r2SCAN run on Cu2CdSiS4 [Pmn2_1], neutral Si-site vacancy, silicon-rich environment (remark: ends as Cu on Si's site beside a vacancy of Cu) finished: formation energy E_f = 3.38 eV
r²SCAN + SOC run on TlMnVS3 [Cmcm] finished: magnetocrystalline anisotropy K = 0.064 MJ/m³, magnetocrystalline anisotropy energy = 0.025 meV per magnetic atom
r2SCAN run on a-Sc0.7Ga0.3O1.5 on Si (remark: a learned potential made the glass; this method failed its lab check) finished: insulator mass density ρ = 4.095 g/cm³, high-frequency dielectric constant of the insulator = 3.966
r²SCAN+rVV10 run on CsAu3Se2 [P-3m1], Au-197 Moessbauer spectrometry finished: Au quadrupole splitting = -4.39 mm/s, principal EFG component V_zz at the Au site = -41.3 ×10²¹ V/m², η_Q(Au) = 0.13
r²SCAN with HSE06 band edges run on K5Y2Si4O13F [P21/m], S on F's site, in the growth that favours it most finished: formation energy (E_F = E_g/2) = 0.82 eV
r2SCAN run on Ba2RhPtSn4 [Amm2] finished: η_Q(Rh) = 0.45, principal EFG component V_zz at the Pt site = 10.0 ×10²¹ V/m², η_Q(Pt) = 0.94
r²SCAN + SOC run on LaFe4Zn8 [I4/mmm] finished: m_L(Fe) with spins along the c direction = 0.058 μ_B, Fe orbital moment for magnetization along the b axis = 0.053 μ_B
r2SCAN run on Y3PtAu2In3 [P-62m], Au-197 Moessbauer spectrometry finished: Au quadrupole splitting = 2.78 mm/s, principal EFG component V_zz at the Au site = 26.2 ×10²¹ V/m², η_Q(Au) = 0.00
r2SCAN run on Ba3La2(CO3)5F2 [C2/m], at 300 K finished: Λ_median of heat-carrying phonons = 13 nm, thermal-conductivity-weighted median phonon lifetime = 4.9 ps
r²SCAN + SOC run on MgNiRh4Al2 [P4/mmm] finished: m_L(Rh) with spins along the c direction = 0.018 μ_B, Rh orbital moment for magnetization along the a axis = 0.015 μ_B
r²SCAN with HSE06 band edges run on V5Si3 contact on AlGaAs2(110) (remark: this method failed its lab check) finished: Schottky barrier height for electrons = 0.88 eV, Schottky barrier height for holes = 0.86 eV
r²SCAN+rVV10 run on C5N2S3Cl3 [P21/c] finished: closest C–N contact distance = 1.30 Å, nearest-neighbour C–C distance = 1.40 Å, closest N–S contact distance = 1.64 Å, closest C–Cl contact distance = 1.71 Å, closest C–S contact distance = 1.74 Å
HSE06 + SOC run on WMoSe3S [P-6m2], positive charge carriers (holes) finished: maximum S²σ/τ at room temperature for abs(S) ≥ 100 μV/K = 2.2 ×10¹⁰ W/(m K² s), maximum S²σ/τ at 600 K for abs(S) ≥ 100 μV/K = 8.2 ×10¹⁰ W/(m K² s), maximum S²σ/τ at 900 K for abs(S) ≥ 100 μV/K = 22 ×10¹⁰ W/(m K² s)
r2SCAN run on Gd5Si3 contact on GaN(000-1) finished: interfacial energy γ = 0.26 J/m2
r²SCAN+rVV10 run on cubic perovskite SrMnO3(110) deposited on cubic CsH(110) finished: ideal work of separation = 0.55 J/m2
r²SCAN + SOC run on Cr3Se2S2 [C2/m] finished: local orbital moment on Se with [−0.24 0 1] as the spin quantisation axis = 0.006 μ_B, Se orbital moment for magnetization along the b axis = 0.007 μ_B
r2SCAN run on Eu3Ir4Ge4 [I-43m] finished: principal EFG component V_zz at the Ir site = -3.56 ×10²¹ V/m², η_Q(Ir) = 0.08
r²SCAN+rVV10 run on Ba3Sr2Sb3 [P6_3/mcm] finished: V/N = 39.7 Å³ per atom
r2SCAN run on Sc4Pd2AuZn [R-3m], Au-197 Moessbauer spectrometry finished: Au quadrupole splitting = 0.14 mm/s, principal EFG component V_zz at the Au site = 1.32 ×10²¹ V/m², η_Q(Au) = 0.00
r2SCAN run on GaSi3C3N [Pm] (remark: signs depend on the cell's orientation) finished: ionic contribution to the clamped EO tensor element r62 = -0.21 pm/V, ionic contribution to the clamped EO tensor element r53 = -0.24 pm/V, ionic contribution to the clamped EO tensor element r21 = -0.37 pm/V, ionic contribution to the clamped EO tensor element r11 = 0.73 pm/V, ionic contribution to the clamped EO tensor element r33 = 0.01 pm/V, ionic contribution to the clamped EO tensor element r31 = -0.42 pm/V
r2SCAN run on CsNaBiF6 [P-31c] finished: electron DOS effective mass = 9.6 mₑ, effective density of states for electrons at room temperature = 7.4e+20 per cm³, m_h* = 24 mₑ, m_h* (DOS) = 16 mₑ, 300 K effective density of valence-band states N_V = 1.6e+21 per cm³
r²SCAN+U run on Rb2Pu3OsO12 [P-1] finished: principal EFG component V_zz at the Os site = 14.0 ×10²¹ V/m², η_Q(Os) = 0.35
r2SCAN run on BaCoN3 [C2/m], temperature: 300 K finished: single-grain lattice thermal conductivity κ_l (a axis, 100 nm grain) = 1.9 W/m-K, b-axis κ_ph within one 100 nm crystallite = 1.0 W/m-K
r²SCAN + SOC run on NiRh4Ir [C2/c] finished: magnetocrystalline anisotropy K = 0.84 MJ/m³, magnetocrystalline anisotropy energy = 0.14 meV per magnetic atom, anisotropy field B_a = 5.8 T, magnetic hardness parameter = 2.83, theoretical maximum energy product = 26 kJ/m³
HSE06 + SOC run on Cd0.4375Zn0.5625S/GaSb0.4375P0.5625 heterojunction, coherently strained to (110)-oriented GaAs (remark: this method failed a lab check: barrier for electrons) finished: ΔE_c (second layer relative to the first layer) = 0.538 eV
r²SCAN+rVV10 with HSE06 band edges run on GeSb2Te4 [R3m], Ni incorporated on the Ge sublattice, growth conditions giving the lowest defect formation energy finished: formation energy at the VBM for charge state +2 = 1.52 eV
r2SCAN run on Ni2Pd5Au2 [P-1], 197Au Mössbauer spectrum finished: Au quadrupole splitting = 0.49 mm/s, principal EFG component V_zz at the Au site = 4.21 ×10²¹ V/m², η_Q(Au) = 0.76
r²SCAN + SOC run on MnPd7P2 [I4/mmm] finished: m_L(Mn) with spins along the c direction = 0.013 μ_B, Mn orbital moment for magnetization along the a axis = 0.013 μ_B
r2SCAN run on BaAgAuZn [R3m], Au-197 Moessbauer spectrometry finished: Au quadrupole splitting = 2.82 mm/s, principal EFG component V_zz at the Au site = 26.6 ×10²¹ V/m², η_Q(Au) = 0.00
r²SCAN+rVV10 with HSE06 band edges run on Cd(0001) deposited on LiTaO3(11−20) (lithium niobate type) finished: Schottky barrier height for electrons = 1.20 eV
r2SCAN run on TiCoZn [Cmcm] (remark: The state that began with all its spins parallel has lost its moments, and lies 3.9 meV per spin above this order in r2SCAN, which is far less than parallel spins do in the model. So its spins don't follow the model, and none of these values can be relied on) finished: critical temperature for antiferromagnetic order = 114 K, mean-field ordering temperature = 157 K, θ_CW = -92 K, energy width of the spin-wave spectrum = 145 meV, largest spin-wave velocity = 45 km/s
r²SCAN+rVV10 with HSE06 band edges run on hexagonal MoTe2(0001)/hexagonal AlN(0001)A heterostructure finished: ΔE_v (film relative to the substrate) = 2.87 eV, ΔE_c (film relative to the substrate) = -1.59 eV